When an O_F center in rhombohedral aluminum fluoride is calculated with r2SCAN with HSE06 band edges (remark: this method missed its lab check), the highest stable charge state is 1 e and the lowest stable charge state q is -1 e.

When polar orthorhombic (Pca21) Hf0.5Zr0.5O2 with Ti on 6.25% of the cation sites ((111) film with ε_xx = ε_yy = -3% in the film plane, one quasirandom Hf15Zr15Ti2O64 supercell, monodomain, index 1 for the long axis, index 3 for the polarization direction relative to fluorite) is calculated with LDA (remark: not checked against measurements), the e33 is -2.56 C m⁻², the e31 is -1.02 C m⁻², the e32 is -1.94 C m⁻², the e15 is -0.13 C m⁻² and the e24 is 0.88 C m⁻².

We ran PBEsol on r2SCAN geometries on the I_2 stacking fault on (0001) in GaN (gallium nitride) [P63mc] (stretched by 3% perpendicular to the plane, with the work term for that constant stress included) and found that its fault-induced potential step ΔV (electron potential energy), crossing towards the cation face is -0.122 eV.

When a Si atom (bonded to 3 H and Cl, and to Si of the surface) of intact adsorbed SiH3Cl on pristine (010) facet of Pnma NiSi (smallest lattice constant b) (adsorbed at an areal density of 0.89/nm²) is calculated with r2SCAN ΔSCF on r2SCAN+rVV10 geometries (remark: its lab check passed, but had no case like this; the thin slab distorts; the surface is metastable, as it has a lower form; partly dissociated, with a bond stretched by over 18%; at best metastable, as a reacted form is lower), the Si 2p3/2 core-electron binding energy (CEBE) from E_F on a scale anchored to one measured line is 100.16 eV, the Si 2p3/2 core-level shift with respect to the substrate line is 0.59 eV, the initial-state contribution to the Si 2p3/2 core-level shift relative to the substrate peak is 0.34 eV and the ΔBE_final(Si 2p3/2) vs. substrate peak is 0.25 eV.

We ran RPBE ΔSCF on r2SCAN+rVV10 geometries on a C atom (bonded to 3 H and Si; C-Si 1.91 Å) of intact adsorbed SiMe3(NHSiMe3) on Ir(111) slab with a p(2×2) array of O adatoms in threefold fcc positions (¼ monolayer) (adsorbed at an areal density of 0.98/nm²) (remark: its lab check passed, but had no case like this) and found that its C 1s core-electron binding energy (CEBE) from E_F on a scale anchored to one measured line is 283.04 eV.

We ran r2SCAN+rVV10 on rescaled rev-vdW-DF2 geometries on Si_Ru in RuAl(100) (Al-terminated, site depth 1.3 Å) (remark: the same calculation in rev-vdW-DF2 missed its lab check on pure metals) and found that its Si_Ru defect formation energy with chemical potentials from solid Si and solid Ru is 1.54 eV and its E_seg (vs. equivalent site 4.3 Å deep, negative when this site is preferred) is 0.92 eV.

When a Sr_Si center in zinc-blende GeSi is calculated with r2SCAN with HSE06 band edges (remark: not converged with the cell's size), the E(0/+1) - E_VBM is 0.27 eV, the E_CBM - E(0/+1) is 0.82 eV, the E(-1/0) - E_VBM is 0.66 eV and the E_CBM - E(-1/0) is 0.43 eV.

When the band of the torsion of SiH2 bonded to Si (mixed with the rock of SiH2 bonded to Ge and Si; Ge-Si stretch of SiH2 bonded to Ge and Si; the higher in wavenumber of 2 such; one mode per cell) at the reacting site after the step Si2H6(g) → Si2H5* + H* (at the two atoms of one dimer (bare Si and bare Ge)) on Si(001)-2×1 surface without adsorbates (computational cell 2.4 nm² in area) is calculated with r2SCAN+rVV10 (remark: the product may have lower forms), the harmonic frequency is 358 1/cm and the harmonic wavenumber ν̃ of the deuterated analogue (D instead of H) is 258 1/cm.